DFT results

## La2GeS (R-3m)
DFT-r2SCAN results
modulus of rigidity: 36 GPa
Young's modulus: 91 GPa

## Li2TeO4 (P4122)
r2SCAN+D4 results
modulus of rigidity: 47 GPa
Young's modulus: 118 GPa

## MnInAlSe4 (I-4)
DFT-r2SCAN results
modulus of rigidity: 17 GPa
Young's modulus: 44 GPa

## SiSe (Cmc21)
r2SCAN+rVV10 results
modulus of rigidity: 21 GPa
Young's modulus: 51 GPa